First-principles data

Q: What does HSE give for Fe7Si2O12 [C2/c]?
A: The net magnetization is 1.4 μB/atom.